Sn₃GeSi₄C₈ [#160] / AM05 (remark: doubtful: it includes the strain energy of another functional's geometry) / mixing enthalpy with respect to R3m SnSiC₂ and R3m GeSiC₂ 14.99 meV/atom